r²SCAN run on cubic scandium(III) oxide (space group Ia-3), complex of magnesium incorporated on the scandium sublattice and aluminum incorporated on the scandium sublattice finished: binding energy E_b (Al_Sc (q = 0) + Mg_Sc (q = -1) ⇌ (Al_Sc-Mg_Sc) (q = -1), positive if bound) = -0.08 eV